First-principles data

| Formula | Space group | Method | Result |
|---|---|---|---|
| tetragonal PbCu16Be7Ge7SiSe32 | P-42m | HSE06 | crystal density 5.37 g cm⁻³; decomposition energy (negative if stable) 41 meV/atom |
| orthorhombic ScSbSe3 | Fdd2 | r²SCAN+rVV10 | net magnetic moment μ 0.00 Bohr magnetons per atom |